| Formula | Symmetry | System | Theory | Remark | Result |
|---|---|---|---|---|---|
| beta-Ga2O3 | C2/m | point defect Rh_Ga, charge +2, spin 1, on the Ga site with 6 O at a mean 2.00 Å, about Cs symmetry, nucleus: O with 3 Ga at 1.93 to 2.18 Å and 1 Rh at 1.94 Å, 1.94 Å from the atom with the most spin | r²SCAN on HSE06 geometries | in a test radical the isotropic part was over 25% off the all-electron value | ¹⁷O isotropic hyperfine coupling constant -4.73 MHz; uniaxial hyperfine constant b of the oxygen-17 nucleus (A∥ = a + 2b) 3.67 MHz |
| rutile TiO2 | - | point defect Os_Ti, charge 0, spin 1, about D2h symmetry, nucleus: O with 3 Ti at 1.94 to 1.98 Å, 4.59 Å from the atom with the most spin, mean of 8 alike | HSE06 | - | ¹⁷O isotropic hyperfine coupling constant -0.12 MHz; uniaxial hyperfine constant b of the oxygen-17 nucleus (A∥ = a + 2b) -0.23 MHz; CQ(¹⁷O) 1.74 MHz; EFG asymmetry parameter η 0.83; integrated spin magnetization in the atom's Voronoi volume 0.002 electrons; atomic p spin population ρp (PAW sphere) 0.001 electrons |
| rutile SnO2 | - | point defect Au_Sn, charge 0, spin 1/2, about C2h symmetry, nucleus: O with 1 Au at 2.02 Å and 2 Sn at 2.09 Å, 2.02 Å from the atom with the most spin, mean of 2 alike | HSE06 | - | ¹⁷O isotropic hyperfine coupling constant -16.8 MHz; uniaxial hyperfine constant b of the oxygen-17 nucleus (A∥ = a + 2b) -4.03 MHz; CQ(¹⁷O) 9.28 MHz; EFG asymmetry parameter η 0.79; integrated spin magnetization in the atom's Voronoi volume 0.021 electrons; site-projected net spin of s character (PAW sphere) 0.002 electrons |
| InGaZnO4 | P2/m | Re on Ga's site, Ga and Zn ordered in rows, charge +2, spin 1, about Cs symmetry, nucleus: O with 1 Re at 1.86 Å, 1 Ga at 1.99 Å and 1 Zn at 2.11 Å, 1.86 Å from the atom with the most spin, mean of 2 alike | DD-PBE0 on HSE06 geometries | - | ¹⁷O isotropic hyperfine coupling constant -3.98 MHz; uniaxial hyperfine constant b of the oxygen-17 nucleus (A∥ = a + 2b) -9.35 MHz; CQ(¹⁷O) 6.25 MHz; integrated spin magnetization in the atom's Voronoi volume 0.105 electrons |
| baddeleyite (ZrO2) | - | H_i–Ca_Zr center, charge 0, spin 1/2, about C1 symmetry, nucleus: O with 3 Zr at 2.11 to 2.17 Å and 1 O at 2.30 Å, 2.3 Å from the atom with the most spin | DD-PBE0 on HSE06 geometries | this charge is never the stable one | ¹⁷O isotropic hyperfine coupling constant -50.4 MHz; uniaxial hyperfine constant b of the oxygen-17 nucleus (A∥ = a + 2b) -52.7 MHz; CQ(¹⁷O) -5.13 MHz; integrated spin magnetization in the atom's Voronoi volume 0.326 electrons |
| bixbyite In2O3 | - | Zn_In–N_O center, charge +2, spin 1, on the In site with 6 O at a mean 2.19 Å, about C1 symmetry, nucleus: O with 1 N at 1.26 Å, 1.26 Å from the atom with the most spin | HSE06 | - | ¹⁷O isotropic hyperfine coupling constant -27.3 MHz; uniaxial hyperfine constant b of the oxygen-17 nucleus (A∥ = a + 2b) 26.3 MHz; CQ(¹⁷O) -7.45 MHz; EFG asymmetry parameter η 0.01; integrated spin magnetization in the atom's Voronoi volume 0.575 electrons; site-projected net spin of s character (PAW sphere) 0.009 electrons |
| ZnO | - | point defect Ni_Zn, charge 0, spin 1, about Cs symmetry, nucleus: O with 3 Zn at 1.96 to 1.97 Å and 1 Ni at 1.99 Å, 1.99 Å from the atom with the most spin | r²SCAN on HSE06 geometries | rough, as it's sensitive to the k-mesh; in a test radical the isotropic part was over 25% off the all-electron value | ¹⁷O isotropic hyperfine coupling constant -3.98 MHz; uniaxial hyperfine constant b of the oxygen-17 nucleus (A∥ = a + 2b) 1.52 MHz |
| tetragonal SrTiO3 | - | H_i–Mg_Ti center, charge 0, spin 1/2, about C1 symmetry, nucleus: O with 2 Ti at 1.95 to 1.98 Å and 3 Sr at 2.61 to 2.77 Å, 2.68 Å from the atom with the most spin | r²SCAN on HSE06 geometries | this charge is never the stable one; some of the distortion may be the host's own; in a test radical the isotropic part was over 25% off the all-electron value | ¹⁷O isotropic hyperfine coupling constant -10.8 MHz; uniaxial hyperfine constant b of the oxygen-17 nucleus (A∥ = a + 2b) -11.2 MHz |
| cubic Y2O3 | - | V_O–Ca_Y center, charge 0, spin 1/2, on the Y site with 6 O at a mean 2.28 Å, about C1 symmetry, nucleus: O with 4 Y at 2.25 to 2.32 Å, 4.54 Å from the atom with the most spin | HSE06 | - | ¹⁷O isotropic hyperfine coupling constant -9.36 MHz; uniaxial hyperfine constant b of the oxygen-17 nucleus (A∥ = a + 2b) -2.37 MHz; CQ(¹⁷O) 0.54 MHz; EFG asymmetry parameter η 0.78; integrated spin magnetization in the atom's Voronoi volume 0.036 electrons; site-projected net spin of s character (PAW sphere) 0.001 electrons |
| monoclinic HfO2 | - | point defect Re_Hf, charge +2, spin 1/2, about C1 symmetry, nucleus: O with 1 Re at 2.02 Å and 3 Hf at 2.22 to 2.35 Å, 2.02 Å from the atom with the most spin | r²SCAN on HSE06 geometries | in a test radical the isotropic part was over 25% off the all-electron value | ¹⁷O isotropic hyperfine coupling constant -7.20 MHz; uniaxial hyperfine constant b of the oxygen-17 nucleus (A∥ = a + 2b) -9.13 MHz |
| tetragonal HfSiO4 | I41/amd | Si_Hf–N_O center, charge 0, spin 1/2, about Cs symmetry, nucleus: O with 1 Si at 1.63 Å and 2 Hf at 2.11 to 2.27 Å, 2.92 Å from the atom with the most spin, mean of 2 alike | r²SCAN on HSE06 geometries | in a test radical the isotropic part was over 25% off the all-electron value | ¹⁷O isotropic hyperfine coupling constant -5.32 MHz; uniaxial hyperfine constant b of the oxygen-17 nucleus (A∥ = a + 2b) -2.94 MHz |
| α-quartz SiO2 | P3221 | Na_i–Sn_Si center, charge 0, spin 1/2, about C1 symmetry, nucleus: O with 1 Si at 1.60 Å, 1 Sn at 2.05 Å and 1 Na at 2.42 Å, 2.05 Å from the atom with the most spin | HSE06 | - | ¹⁷O isotropic hyperfine coupling constant -96.6 MHz; uniaxial hyperfine constant b of the oxygen-17 nucleus (A∥ = a + 2b) -27.5 MHz; CQ(¹⁷O) 4.06 MHz; EFG asymmetry parameter η 0.59; integrated spin magnetization in the atom's Voronoi volume 0.166 electrons; site-projected net spin of s character (PAW sphere) 0.012 electrons |
| corundum (Al2O3) | - | Cu_i–Ga_Al center, charge 0, spin 1/2, about C3 symmetry, nucleus: O with 3 Al at 1.84 to 2.04 Å and 1 Ga at 1.92 Å, 1.92 Å from the atom with the most spin, mean of 3 alike | DD-PBE0 on HSE06 geometries | this charge is never the stable one | ¹⁷O isotropic hyperfine coupling constant -38.5 MHz; uniaxial hyperfine constant b of the oxygen-17 nucleus (A∥ = a + 2b) -5.81 MHz; CQ(¹⁷O) 2.83 MHz; integrated spin magnetization in the atom's Voronoi volume 0.033 electrons |
| HfZrO4 | Pc | F on O's site next to Mg on Hf's site, polar orthorhombic phase, Hf and Zr in alternate (001) planes, charge 0, spin 1/2, on the O site with 1 Hf and 2 Zr at a mean 2.11 Å, about C1 symmetry, nucleus: O with 2 Zr at 2.05 to 2.15 Å and 1 Hf at 2.13 Å, 2.78 Å from the atom with the most spin | r²SCAN on HSE06 geometries | this charge is never the stable one; in a test radical the isotropic part was over 25% off the all-electron value | ¹⁷O isotropic hyperfine coupling constant -5.90 MHz; uniaxial hyperfine constant b of the oxygen-17 nucleus (A∥ = a + 2b) -4.33 MHz |
| ZrSiO4 | I41/amd | Y on Zr's site, charge +1, spin 1, about C1 symmetry, nucleus: O with 1 Si at 1.60 Å, 1 Zr at 2.17 Å and 1 Y at 2.34 Å, 3.15 Å from the atom with the most spin | r²SCAN on HSE06 geometries | in a test radical the isotropic part was over 25% off the all-electron value | ¹⁷O isotropic hyperfine coupling constant -3.83 MHz; uniaxial hyperfine constant b of the oxygen-17 nucleus (A∥ = a + 2b) -7.09 MHz |
| MgO | Fm-3m | F on O's site next to F on O's site, charge +1, spin 1/2, about D2h symmetry, nucleus: O with 6 Mg at 2.09 to 2.10 Å, 4.66 Å from the atom with the most spin, mean of 8 alike | r²SCAN on HSE06 geometries | this charge is never the stable one; in a test radical the isotropic part was over 25% off the all-electron value | ¹⁷O isotropic hyperfine coupling constant -11.3 MHz; uniaxial hyperfine constant b of the oxygen-17 nucleus (A∥ = a + 2b) -0.13 MHz |